{"formula": "KNaBi₂Hf₄O₁₂", "sg": "Pmm2, No. 25", "xc": "PBE", "mean electron effective mass [m_e]": 0.51}